- bare Ru(0001), reaction TiCl4 → TiCl3* + Cl* at a full inhibitor layer of bis(dimethylamino)dimethylsilane (bound by SiMe2(NMe2)2 → SiC6H17N2* + ½ H2; 1.9 per nm²), 1.57 nm² cell, gas at 10 Pa: transition-state theory on optB88-vdW//r²SCAN+rVV10 (remark: not checked against measurements; from a constrained structure, not a true saddle; the adsorbed precursor is ionized, so this holds only at about one per cell; the inhibitors move aside, over an unknown barrier; the rate leaves out the wait in a deeper state, so may be far too fast; the top may be a constrained point on the way into the layer; with estimated vibrations) log10(k/s⁻¹) from the adsorbed state at 250 °C 9.1